Relaxed structures from a DFT study of interstitial Na at the Te core of the 30° Shockley partial in CdTe (F-43m)

They can include metastable forms and reference structures, such as a clean host or a free molecule. Learned potentials proposed many of the starting structures, and made any amorphous part.

The defect in the dipole's cell (Cd288NaTe288, charge +2, net moment 1 μB), relaxed in r2SCAN:
577
Lattice="24.8616 -22.7179 1.0841 23.4425 22.7179 -1.3517 0 0 18.5481" pbc="T T T"
Cd 33.17 11.855 -0.653
Cd 17.095 11.763 -0.562
Te 17.13 14.62 -0.555
Te 27.873 7.082 -0.459
Cd 22.481 7.994 -0.456
Cd 30.53 8.052 -0.529
Te 22.473 10.836 -0.494
Te 30.511 10.881 -0.547
Cd 25.15 11.794 -0.49
Te 25.179 14.634 -0.461
Cd 19.823 15.549 -0.473
Cd 27.853 15.604 -0.499
Cd 27.943 4.251 -0.365
Te 19.892 18.399 -0.388
Te 27.92 18.442 -0.414
Cd 22.586 19.362 -0.368
Te 30.879 -0.503 -0.133
Cd 25.51 0.462 -0.137
Cd 33.491 0.519 -0.133
Te 28.431 -4.264 0.076
Cd 23.026 -3.324 0.096
Cd 31.107 -3.34 0.107
Cd 17.588 0.51 0.119
Te 20.358 -4.269 0.197
Te 36.628 -4.204 0.2
Cd 20.441 -7.102 0.274
Cd 36.605 -7.087 0.31
Te 17.765 -8.036 0.418
Cd 12.407 -7.124 0.644
Cd 15.068 -3.381 0.632
Cd 39.339 -3.388 0.607
Te 9.729 -8.039 0.755
Te 12.403 -4.298 0.75
Cd 7.149 -3.292 0.871
Te 39.6 -0.511 0.914
Te 47.605 -0.512 0.854
Cd 12.634 0.518 0.932
Cd 44.954 0.452 0.919
Te 7.324 -0.453 0.982
Te 15.183 -0.613 1.113
Cd 4.657 0.493 1.068
Te 4.87 3.326 1.304
Cd 7.567 4.271 1.305
Cd 39.951 4.366 1.327
Te 12.982 3.317 1.383
Te 7.643 7.116 1.406
Te 39.925 7.168 1.415
Cd 10.337 8.04 1.483
Cd 37.239 0.754 1.561
Te 37.249 3.509 1.636
Cd 34.529 8.118 1.633
Cd 13.067 11.804 1.619
Cd 15.722 4.13 1.716
Te 15.731 7 1.7
Te 34.524 10.932 1.655
Te 31.89 7.113 1.786
Cd 18.416 7.955 1.81
Te 18.435 10.811 1.762
Te 26.498 10.86 1.828
Cd 21.118 11.76 1.823
Cd 29.167 11.825 1.777
Te 21.158 14.608 1.845
Te 29.183 14.659 1.814
Te 21.257 3.283 1.919
Cd 31.929 4.291 1.866
Te 23.847 7.073 1.869
Cd 26.519 8.025 1.858
Cd 23.839 15.57 1.86
Te 23.91 18.412 1.944
Cd 26.589 19.393 1.911
Te 29.301 3.294 1.96
Cd 23.926 4.239 1.962
Te 26.88 -0.494 2.185
Te 34.873 -0.5 2.197
Cd 29.527 0.47 2.169
Cd 21.611 0.476 2.257
Cd 24.397 -18.456 2.439
Te 24.394 -4.268 2.409
Te 32.5 -4.252 2.439
Cd 27.062 -3.326 2.383
Te 18.98 -0.511 2.382
Te 21.718 -19.438 2.518
Te 24.47 -15.621 2.532
Cd 27.149 -14.66 2.488
Te 27.177 -11.82 2.527
Cd 29.858 -10.877 2.523
Te 29.855 -8.03 2.495
Cd 24.466 -7.104 2.504
Cd 32.537 -7.11 2.535
Cd 35.193 -3.367 2.482
Cd 19.059 -3.344 2.549
Cd 19.176 -14.646 2.63
Te 35.235 -11.824 2.585
Cd 21.829 -10.879 2.589
Te 21.795 -8.049 2.579
Te 37.949 -8.044 2.645
Te 19.154 -11.827 2.682
Cd 16.449 -7.192 2.795
Cd 40.65 -7.157 2.844
Cd 13.766 -10.88 2.87
Te 13.756 -8.06 2.944
Te 16.444 -4.378 2.869
Te 40.706 -4.293 2.924
Cd 43.421 -3.376 3.015
Cd 8.406 -7.083 3.086
Cd 11.129 -3.29 3.097
Te 8.454 -4.253 3.181
Te 11.255 -0.454 3.227
Te 43.602 -0.528 3.227
Cd 40.991 0.503 3.238
Cd 8.609 0.511 3.337
Te 3.3 -0.481 3.371
Cd 0.641 0.47 3.442
Te 8.902 3.336 3.631
Te 41.183 3.306 3.629
Cd 11.618 4.248 3.706
Cd 38.583 8.091 3.75
Te 11.676 7.094 3.81
Te 35.894 7.203 3.941
Te 14.404 10.833 3.949
Cd 35.852 4.406 3.969
Cd 14.386 7.969 4.007
Cd 33.17 11.851 3.984
Te 17.153 3.202 4.068
Te 19.79 7.025 4.134
Cd 30.534 8.053 4.108
Te 22.467 10.827 4.144
Te 30.51 10.881 4.09
Cd 17.092 11.762 4.074
Cd 25.143 11.787 4.148
Te 17.128 14.619 4.081
Cd 27.843 15.599 4.138
Te 33.279 3.318 4.192
Cd 19.837 4.176 4.213
Te 27.877 7.087 4.178
Cd 22.469 7.983 4.182
Te 25.171 14.628 4.176
Cd 19.821 15.548 4.163
Te 19.888 18.398 4.248
Te 27.901 18.437 4.224
Te 25.301 3.294 4.289
Cd 27.954 4.258 4.272
Cd 22.581 19.363 4.266
Te 30.877 -0.502 4.505
Cd 25.588 0.475 4.515
Cd 33.49 0.515 4.505
Te 22.95 -0.501 4.56
Cd 17.488 0.413 4.616
Cd 28.393 -18.442 4.709
Te 28.43 -4.262 4.71
Cd 23.07 -3.334 4.74
Cd 31.106 -3.339 4.743
Te 25.709 -19.415 4.752
Cd 20.429 -18.457 4.844
Te 28.48 -15.602 4.802
Cd 31.166 -14.653 4.808
Te 31.206 -11.806 4.843
Cd 25.834 -10.88 4.845
Te 25.814 -8.041 4.824
Cd 28.49 -7.105 4.807
Te 20.419 -4.299 4.849
Te 36.627 -4.204 4.837
Te 20.472 -15.63 4.94
Cd 23.15 -14.665 4.857
Te 23.157 -11.832 4.903
Cd 33.895 -10.875 4.901
Te 33.912 -8.016 4.863
Cd 20.466 -7.125 4.916
Cd 36.602 -7.086 4.948
Cd 17.822 -10.951 5.03
Te 17.821 -8.136 5.069
Te 15.121 -11.813 5.173
Cd 15.098 -3.436 5.191
Cd 39.339 -3.388 5.244
Cd 12.411 -7.129 5.277
Te 9.731 -8.045 5.391
Te 12.412 -4.309 5.386
Cd 7.128 -3.299 5.51
Te 47.601 -0.51 5.485
Te 7.249 -0.458 5.626
Te 39.602 -0.512 5.553
Cd 12.518 0.492 5.591
Cd 44.952 0.455 5.554
Te 15.088 -0.665 5.667
Cd 4.598 0.502 5.707
Te 4.855 3.331 5.944
Cd 7.551 4.284 5.948
Te 12.985 3.284 6.024
Cd 39.951 4.358 5.966
Te 7.637 7.125 6.045
Te 39.926 7.16 6.055
Cd 10.337 8.034 6.131
Cd 37.239 0.749 6.203
Te 37.248 3.504 6.275
Cd 15.735 4.099 6.347
Te 15.73 6.976 6.332
Cd 34.529 8.112 6.27
Te 34.523 10.925 6.292
Cd 13.065 11.803 6.256
Te 31.889 7.111 6.424
Cd 18.41 7.947 6.439
Te 18.431 10.804 6.396
Cd 29.164 11.822 6.413
Te 29.177 14.655 6.449
Te 21.261 3.276 6.547
Cd 31.931 4.291 6.505
Te 23.848 7.07 6.503
Cd 26.518 8.023 6.494
Te 26.496 10.858 6.465
Cd 21.113 11.756 6.459
Te 21.152 14.605 6.481
Cd 23.832 15.567 6.496
Cd 26.575 19.391 6.549
Te 29.304 3.294 6.599
Cd 23.927 4.235 6.591
Te 23.898 18.41 6.581
Te 34.87 -0.501 6.838
Cd 29.546 0.474 6.82
Te 18.985 -0.527 6.91
Te 26.903 -0.493 6.852
Cd 21.605 0.463 6.855
Cd 27.08 -3.327 7.029
Cd 24.392 -18.453 7.075
Cd 27.145 -14.657 7.123
Te 29.85 -8.028 7.132
Te 24.416 -4.273 7.065
Te 32.496 -4.251 7.077
Cd 35.19 -3.368 7.12
Te 21.713 -19.435 7.157
Te 24.465 -15.618 7.171
Te 27.172 -11.816 7.164
Te 35.234 -11.829 7.225
Cd 21.834 -10.887 7.233
Cd 29.853 -10.875 7.158
Te 21.808 -8.058 7.233
Cd 24.476 -7.108 7.151
Cd 32.533 -7.108 7.171
Cd 19.063 -3.347 7.162
Cd 19.182 -14.671 7.279
Te 19.166 -11.855 7.345
Te 37.949 -8.046 7.282
Cd 16.468 -7.258 7.398
Te 16.479 -4.457 7.427
Cd 13.766 -10.891 7.504
Cd 40.649 -7.158 7.482
Te 13.759 -8.074 7.575
Te 40.707 -4.293 7.562
Cd 8.401 -7.09 7.717
Cd 43.422 -3.376 7.653
Cd 11.117 -3.287 7.715
Te 8.445 -4.262 7.811
Te 11.156 -0.458 7.883
Te 43.607 -0.528 7.866
Cd 40.995 0.502 7.878
Te 3.272 -0.483 8.017
Cd 8.532 0.525 7.965
Cd 0.617 0.471 8.083
Te 8.894 3.341 8.267
Te 41.184 3.306 8.27
Cd 11.629 4.213 8.346
Cd 38.584 8.089 8.387
Te 11.679 7.068 8.45
Cd 35.853 4.405 8.608
Te 35.894 7.202 8.579
Cd 14.384 7.96 8.634
Te 14.403 10.825 8.582
Cd 33.17 11.852 8.618
Te 17.19 3.222 8.706
Cd 30.532 8.052 8.745
Te 30.511 10.88 8.726
Cd 17.091 11.758 8.709
Te 17.127 14.615 8.718
Te 33.279 3.317 8.832
Cd 19.861 4.203 8.838
Te 19.799 7.045 8.766
Te 27.875 7.084 8.814
Cd 22.48 7.992 8.816
Te 22.47 10.834 8.78
Cd 25.146 11.79 8.785
Te 25.168 14.629 8.812
Cd 19.82 15.547 8.801
Cd 27.84 15.598 8.772
Te 25.295 3.293 8.924
Cd 27.949 4.255 8.908
Te 19.888 18.397 8.887
Te 27.893 18.434 8.858
Cd 22.581 19.362 8.909
Te 15.032 -0.68 9.097
Te 22.913 -0.497 9.195
Te 30.881 -0.502 9.158
Cd 17.61 0.43 9.192
Cd 25.557 0.472 9.157
Cd 33.494 0.515 9.15
Cd 28.381 -18.437 9.348
Te 25.7 -19.414 9.389
Te 28.475 -15.598 9.439
Cd 31.16 -14.647 9.447
Te 28.433 -4.263 9.362
Cd 23.068 -3.327 9.378
Cd 31.109 -3.339 9.386
Cd 20.429 -18.457 9.489
Cd 23.15 -14.664 9.5
Te 31.204 -11.801 9.479
Cd 25.834 -10.88 9.489
Cd 33.894 -10.873 9.536
Te 25.816 -8.041 9.475
Te 33.912 -8.014 9.498
Cd 28.492 -7.106 9.45
Te 20.416 -4.291 9.478
Te 36.627 -4.204 9.474
Te 20.473 -15.631 9.598
Te 23.157 -11.83 9.554
Cd 20.462 -7.119 9.554
Cd 36.603 -7.087 9.585
Cd 17.823 -10.95 9.678
Te 17.819 -8.135 9.714
Cd 15.101 -3.422 9.689
Te 15.122 -11.815 9.81
Cd 12.412 -7.121 9.898
Cd 39.338 -3.388 9.881
Te 9.734 -8.044 10.022
Te 12.419 -4.3 10.003
Cd 7.12 -3.303 10.133
Te 47.606 -0.512 10.137
Te 39.602 -0.512 10.19
Cd 12.657 0.449 10.185
Cd 44.955 0.45 10.198
Te 7.212 -0.463 10.265
Cd 4.568 0.506 10.351
Te 4.85 3.333 10.578
Cd 7.546 4.288 10.58
Cd 39.953 4.366 10.605
Te 13.025 3.251 10.661
Te 7.635 7.129 10.681
Te 39.927 7.168 10.696
Cd 37.244 0.755 10.845
Cd 10.336 8.034 10.758
Te 37.25 3.51 10.915
Cd 34.528 8.115 10.907
Te 34.523 10.929 10.928
Cd 13.067 11.8 10.889
Cd 15.757 4.116 10.972
Te 15.735 6.988 10.966
Te 18.433 10.81 11.034
Cd 29.165 11.821 11.049
Cd 31.926 4.289 11.142
Te 23.848 7.069 11.14
Te 31.888 7.111 11.062
Cd 18.416 7.955 11.073
Cd 26.518 8.022 11.132
Te 26.497 10.857 11.102
Cd 21.116 11.76 11.097
Te 21.156 14.608 11.119
Te 29.177 14.655 11.083
Cd 23.837 15.569 11.136
Te 21.255 3.284 11.183
Te 29.297 3.293 11.237
Cd 23.925 4.233 11.229
Te 23.907 18.411 11.221
Cd 26.586 19.392 11.191
Te 26.874 -0.492 11.498
Te 34.878 -0.499 11.479
Cd 21.543 0.467 11.478
Cd 29.522 0.471 11.461
Te 18.901 -0.507 11.551
Cd 24.392 -18.455 11.717
Te 24.396 -4.264 11.714
Te 32.501 -4.25 11.717
Cd 27.065 -3.325 11.672
Te 21.715 -19.44 11.799
Te 24.469 -15.621 11.811
Cd 27.148 -14.659 11.765
Te 27.177 -11.819 11.804
Cd 29.857 -10.876 11.799
Te 29.855 -8.03 11.772
Cd 24.467 -7.1 11.794
Cd 32.537 -7.108 11.809
Cd 35.194 -3.367 11.758
Cd 19.06 -3.332 11.775
Cd 19.178 -14.645 11.928
Te 35.235 -11.829 11.858
Cd 21.827 -10.872 11.877
Te 21.794 -8.041 11.883
Te 37.949 -8.048 11.917
Te 19.155 -11.826 12.01
Cd 16.447 -7.199 12.009
Te 16.442 -4.383 11.978
Cd 13.766 -10.884 12.136
Cd 40.65 -7.159 12.118
Te 13.755 -8.064 12.202
Te 40.706 -4.294 12.198
Cd 8.4 -7.091 12.344
Cd 43.421 -3.379 12.292
Cd 11.111 -3.295 12.327
Te 8.441 -4.261 12.436
Te 11.175 -0.458 12.433
Te 43.604 -0.53 12.506
Cd 40.993 0.505 12.516
Cd 8.544 0.531 12.561
Te 3.293 -0.484 12.684
Cd 0.634 0.467 12.734
Te 8.904 3.342 12.892
Te 41.184 3.308 12.907
Cd 11.638 4.22 12.953
Cd 38.587 8.109 13.025
Te 11.682 7.071 13.077
Cd 35.852 4.415 13.245
Te 35.898 7.213 13.217
Te 14.404 10.829 13.219
Te 17.187 3.247 13.347
Cd 14.386 7.965 13.267
Cd 17.092 11.76 13.346
Cd 33.167 11.848 13.255
Te 19.801 7.053 13.404
Cd 30.528 8.049 13.383
Te 22.474 10.837 13.418
Te 30.508 10.877 13.364
Cd 25.15 11.793 13.422
Te 17.129 14.618 13.355
Te 25.178 14.634 13.45
Cd 19.822 15.548 13.438
Cd 27.851 15.603 13.411
Te 33.28 3.322 13.468
Cd 19.865 4.212 13.478
Cd 27.94 4.248 13.547
Te 27.871 7.079 13.453
Cd 22.483 7.996 13.454
Te 19.891 18.398 13.524
Te 27.915 18.441 13.497
Cd 22.585 19.36 13.547
Te 14.94 -0.663 13.637
Te 25.283 3.288 13.565
Te 22.838 -0.488 13.836
Te 30.879 -0.502 13.789
Cd 17.499 0.45 13.826
Cd 25.5 0.463 13.795
Cd 33.491 0.519 13.784
Te 25.706 -19.417 14.028
Cd 28.387 -18.441 13.989
Te 28.432 -4.263 13.996
Cd 23.031 -3.319 14.02
Cd 31.108 -3.339 14.022
Cd 20.43 -18.456 14.126
Te 28.479 -15.602 14.079
Cd 23.152 -14.663 14.137
Cd 31.164 -14.651 14.088
Te 31.208 -11.805 14.118
Cd 25.837 -10.881 14.125
Te 25.818 -8.042 14.109
Te 33.915 -8.015 14.135
Cd 28.494 -7.106 14.087
Te 20.36 -4.256 14.13
Te 36.629 -4.205 14.111
Te 20.476 -15.628 14.233
Te 23.161 -11.829 14.186
Cd 33.896 -10.873 14.169
Cd 20.438 -7.09 14.195
Cd 36.605 -7.088 14.221
Cd 15.048 -3.415 14.232
Cd 17.801 -10.864 14.325
Te 15.12 -11.792 14.448
Te 17.767 -8.035 14.369
Cd 12.398 -7.137 14.526
Cd 39.34 -3.388 14.518
Te 12.394 -4.312 14.625
Te 9.721 -8.046 14.656
Cd 12.601 0.51 14.722
Cd 7.144 -3.296 14.772
Te 39.601 -0.51 14.826
Te 47.604 -0.514 14.777
Cd 44.954 0.45 14.835
Te 7.307 -0.457 14.918
Cd 4.644 0.494 15
Te 4.867 3.328 15.214
Cd 7.562 4.277 15.216
Cd 39.953 4.37 15.24
Te 13.011 3.282 15.293
Te 7.642 7.12 15.319
Te 39.926 7.174 15.329
Cd 10.337 8.039 15.385
Cd 37.242 0.758 15.477
Te 37.25 3.513 15.549
Cd 34.53 8.125 15.544
Cd 13.068 11.803 15.526
Cd 15.748 4.141 15.604
Te 15.734 7.003 15.608
Te 34.528 10.94 15.566
Te 31.891 7.115 15.698
Cd 18.421 7.959 15.714
Te 18.435 10.814 15.672
Te 26.499 10.857 15.739
Cd 21.119 11.762 15.734
Cd 29.167 11.825 15.687
Te 29.187 14.66 15.723
Te 21.239 3.286 15.829
Cd 31.926 4.293 15.778
Te 23.844 7.064 15.779
Cd 26.515 8.021 15.769
Te 21.159 14.61 15.756
Cd 23.841 15.57 15.772
Cd 26.594 19.391 15.826
Te 29.298 3.294 15.873
Cd 23.918 4.227 15.872
Te 23.914 18.412 15.857
Te 26.869 -0.495 16.112
Te 34.876 -0.499 16.111
Cd 21.474 0.471 16.136
Cd 29.518 0.471 16.087
Te 18.779 -0.477 16.242
Te 24.389 -4.265 16.336
Cd 27.059 -3.327 16.302
Te 21.718 -19.44 16.433
Cd 24.396 -18.457 16.354
Te 24.472 -15.622 16.446
Cd 27.15 -14.66 16.403
Te 27.18 -11.82 16.44
Cd 29.859 -10.877 16.435
Te 29.857 -8.031 16.407
Cd 24.465 -7.101 16.422
Cd 32.539 -7.109 16.445
Te 32.502 -4.252 16.351
Cd 35.195 -3.366 16.394
Cd 18.998 -3.319 16.439
Te 35.236 -11.825 16.493
Cd 21.829 -10.87 16.506
Te 21.791 -8.039 16.503
Cd 19.174 -14.633 16.553
Te 19.152 -11.812 16.621
Te 37.951 -8.046 16.555
Na 15.295 -0.961 16.637
Cd 16.396 -7.078 16.677
Te 16.31 -4.216 16.693
Cd 13.77 -10.864 16.777
Te 13.739 -8.039 16.847
Cd 40.651 -7.158 16.755
Te 40.707 -4.293 16.835
Cd 43.422 -3.378 16.928
Cd 8.412 -7.083 16.99
Cd 11.138 -3.308 16.981
Te 8.462 -4.25 17.082
Te 11.364 -0.464 17.102
Te 43.602 -0.53 17.142
Cd 8.683 0.503 17.221
Cd 40.991 0.505 17.15
Te 3.306 -0.485 17.305
Cd 0.645 0.468 17.364
Te 8.92 3.329 17.529
Te 41.184 3.309 17.541
Cd 11.629 4.252 17.594
Te 11.681 7.096 17.711
Cd 38.586 8.11 17.66
Cd 35.853 4.416 17.88
Te 35.898 7.213 17.852
Cd 14.387 7.976 17.916
Te 14.406 10.838 17.858
Te 17.168 3.249 17.995
Te 19.798 7.051 18.047
Te 33.281 3.322 18.103
Cd 19.857 4.211 18.13
Te 25.286 3.289 18.202
Te 22.851 -0.492 18.444
Cd 28.397 -18.445 18.623
Te 25.713 -19.417 18.664
Te 28.483 -15.605 18.715
Cd 31.167 -14.653 18.723
Te 25.818 -8.043 18.737
Cd 28.493 -7.106 18.72
Cd 20.43 -18.455 18.757
Cd 23.152 -14.664 18.769
Te 23.161 -11.83 18.814
Te 31.209 -11.807 18.755
Cd 25.837 -10.882 18.758
Cd 33.897 -10.874 18.807
Te 33.915 -8.016 18.772
Te 20.475 -15.628 18.855
Cd 17.8 -10.864 18.935
Te 15.12 -11.792 19.083
